Nd2MnPdO6 (#14) by r2SCAN+U (remark: 4f moments left out) => maximum magnetic moment on an individual atom 3.76 Bohr magnetons, μ_0M_s 0.00 T, energy change from FM to the most stable non-FM ordering -57 meV per magnetic atom